DFT results

* amorphous indium gallium zinc oxide with an atomic ratio of In:Ga:Zn = 3:2:1, O atom (bonded to 1 In, 2 Ga and 1 Zn; 3.29 Å from the defect) at an O vacancy holding one H (charge +1; as H on metal; the missing O was bonded to 2 In, 1 Ga and 1 Zn; nearest metals In at 2.0 Å, In at 2.1 Å, Ga at 2.7 Å, Zn at 2.9 Å and Zn at 3.0 Å): LAK on r2SCAN geometries (remark: such values missed their lab check; a learned potential made the glass) ¹⁷O quadrupolar coupling constant C_Q 1.75 MHz
* clean (-111) surface of HfO2 in the monoclinic phase, band of the antisymmetric N-C stretch of CH3 bonded to N (mixed with the rock of CH3 bonded to N; the higher in wavenumber of 2 such; one mode per cell) at the reacting site after the step SiMe2(NMe2)2 → SiMe2(NMe2)* + NMe2*, slab model with a cell area of 1.3 nm²: PBEsol (remark: the product may have lower forms) mean length of the bonds involved in the stretch 1.444 Å
* MgO [Fm-3m], Ni on Mg's site, charge -1, spin 1/2, about D2h symmetry, nucleus: Mg with 6 O at 2.05 to 2.11 Å, 4.2 Å from the atom with the most spin, mean of 2 alike: DD-PBE0 on HSE06 geometries (remark: the isotropic part lacks core polarization) isotropic hyperfine constant a(²⁵Mg) -1.49 MHz, anisotropic ²⁵Mg hyperfine coupling constant b (A∥ = a + 2b) -0.16 MHz
* BP [F-43m], in tension along [100], other stresses relaxed: PBEsol true stress at 1% tensile strain 3.17 GPa, true stress at 2.5% tensile strain 7.92 GPa, true stress at 5% tensile strain 15.8 GPa, true stress at 7.5% tensile strain 23.5 GPa, true stress at 10% tensile strain 30.9 GPa, true stress at 12.5% tensile strain 37.9 GPa
* amorphous In-Ga oxide (In:Ga = 2:1), In atom (bonded to 6 O; 3.31 Å from the defect) at interstitial H (charge +1; as a hydroxyl; nearest metals In at 2.5 Å, In at 2.6 Å, In at 2.8 Å, Ga at 2.9 Å and In at 3.0 Å): r²SCAN (remark: such values missed their lab check, which had only other elements; a learned potential made the glass; includes a lasting rearrangement of the glass) ¹¹⁵In nuclear quadrupole coupling constant (C_Q) -224 MHz, asymmetry parameter of the nuclear quadrupole interaction 0.54
* Ru(CH2CHCHCH2)(PhEt) adsorbed on Ru(0001) precovered with 5.0 O per nm², 1.59 nm² cell, PhEt: ethylbenzene: rev-vdW-DF2 (remark: this method missed its lab check on clean surfaces; a pose with a barely broken bond is lower; an adsorbed state may be short-lived; a bond is so stretched that an adsorbate may be little more than its pieces) coverage-induced change in adsorption energy from the clean surface (positive if weaker) 0.89 eV
* the aqueous reaction Br2 + SiH(OSiH3)3 → HBr + SiBr(OSiH3)3, undissociated molecules at 1 mol/L in pure water, no explicit solvent: ωB97M-V/C-PCM//B3LYP-D4 (remark: checked against only a few measurements) Gibbs free energy of reaction at 25 °C -198.0 kJ/mol
* single iridium solute atom on a substitutional site 4.6 Å below the (111) surface of platinum: RPBE on rescaled rev-vdW-DF2 geometries (remark: the same calculation in rev-vdW-DF2 missed its lab check on pure metals) substitution energy of Ir for Pt relative to bulk Ir and bulk Pt 0.21 eV
* InGaZnO4 (IGZO) [P2/m], W–vacancy complex (WIn–VZn), Ga and Zn ordered in rows, charge 0, spin 1/2, on the In site with 6 O at a mean 2.19 Å, about C1 symmetry, nucleus: O with 1 Ga at 1.92 Å, 2 In at 2.16 to 2.19 Å and 1 W at 2.60 Å, 2.6 Å from the atom with the most spin: PBEsol on HSE06 geometries (remark: sensitive to the k-mesh) CQ(¹⁷O) -1.63 MHz, Voronoi spin population of the atom 0.011 electrons
* fully strained Si0.5Ge0.5 epilayer on (001)-oriented silicon, Ge atom (bonded to 1 Si at 2.41 Å and 2 Ge at 2.46 to 2.53 Å; 2.0 Å from the defect's centre; 2.0 Å into the Si0.5Ge0.5 from the interface) at a Si vacancy (charge -1; spin moment 1 μB; 0.7 Å into the Si0.5Ge0.5 from the interface) in a stack: HSE06 (remark: one small model of the interface) net charge on Ge from ground-state IAO population analysis -0.15 e
* fluorinated w-ZnO(10-10) (11.9 F/nm²), ligand transfer F* + BF2Cl → Cl* + BF3, which hands Cl to a top Zn atom (originally bonded to 4 F and 1 O), in-plane supercell area: 1.34 nm2: rev-vdW-DF2//r2SCAN+rVV10 (remark: not checked against measurements; the surface is metastable, as it has a lower form) reactant adsorption energy before reaction (negative means binding) -0.75 eV, reaction energy from the separated reactants to the separated products -1.12 eV, energy change from the separated reactants to the products as adsorbed, desorption not included -1.69 eV, desorption energy of the volatile product 0.57 eV
* Zn,W-codoped polar orthorhombic ZrO2 (Pca2₁) with 6.25% Zn and 6.25% W on the cation sites, zero external stress, one Zr28Zn2W2O64 SQS supercell, one domain, index 1 for the long axis and 3 for the polar axis, pointing along P relative to fluorite: HSE06 (remark: not checked against measurements) piezoelectric tensor element e33 -1.84 C m⁻², piezoelectric tensor element e31 -3.09 C m⁻², piezoelectric tensor element e32 -2.29 C m⁻², piezoelectric tensor element e15 -0.41 C m⁻², piezoelectric tensor element e24 0.55 C m⁻²
* Sn–O bond cleavage in Sn(CH3)2(OH)-OSn(OH)2CH3 (tin-oxo photoresist cluster model) by H3PO4 in aqueous solution, 3 extra explicit H2O, [etchant] = 1 M, incoming ligand coordinates to the metal first: ωB97M-V/SMD//B3LYP-D4 (remark: this method missed its lab check; rough, as its top isn't a saddle; the metal has fewer neighbors than in many solids, so may react far more easily than its film; the metal may hold too few waters; ωB97M-V's barriers on metals are below measured ones; forms with a further bridge, which can be much lower, were left out) gas-phase electronic component of the free-energy barrier at 25 °C 32.5 kJ/mol, implicit solvation contribution to the free energy barrier at 25 °C 1.1 kJ/mol, contribution of the zero-point energy change to the free energy of activation at 25 °C -2.5 kJ/mol, thermal enthalpy contribution to ΔG‡ at 25 °C -2.7 kJ/mol, entropic component of the activation free energy (−TΔS, 25 °C) 3.4 kJ/mol
* Bi-doped Σ13 (431)[-111] symmetric tilt grain boundary in fcc Cu, lowest-energy site, one solute atom per 0.98 nm²: r²SCAN distance between the bismuth solute and its closest copper neighbor 2.68 Å, Bi solute charge from Bader analysis 0.22 e, Voronoi volume of the Bi solute 15.9 Å3
* corundum (aluminum oxide), Rh interstitial (Rh_i), charge +1, spin 1, about S6 symmetry, nucleus: O with 4 Al at 1.88 to 2.09 Å and 1 Rh at 2.15 Å, 2.15 Å from the atom with the most spin, mean of 6 alike: HSE06 ¹⁷O isotropic hyperfine coupling constant -33.5 MHz, ¹⁷O dipolar hyperfine coupling T (A∥ = a_iso + 2T) -7.69 MHz, CQ(¹⁷O) 1.77 MHz, nuclear quadrupole coupling asymmetry η 0.35, Voronoi spin population of the atom 0.082 electrons, l = 0 projected spin population in the atom's PAW sphere 0.008 electrons
* zinc-blende GaP [F-43m], N on P's site next to O on P's site, charge +1, Cs symmetry, local vibrational mode: the 3rd highest of 6, shared by the defect's N and O: r²SCAN harm. freq. 438 1/cm, harmonic vibrational frequency (64-site supercell, single k-point) 444 1/cm, harmonic vibrational frequency with the defect's ¹⁴N replaced by ¹⁵N 430 1/cm, ω_harm (¹⁶O→¹⁸O at defect O) 435 1/cm